gaseous ZnMe(Me-amd), name: (N,N'-dimethylacetamidinato)(methyl)zinc | binary-encounter-Bethe (BEB) theory on G0W0 levels//ωB97X-D3(BJ) (remark: this method missed its lab check) | peak electron-impact total ionization cross section (TICS) 21.5 Å²
gaseous CBr3, name: tribromomethyl radical | binary-encounter-Bethe (BEB) theory on Hartree-Fock orbitals with an ωB97M-V threshold (remark: this method missed its lab check) | peak electron-impact total ionization cross section (TICS) 13.2 Å²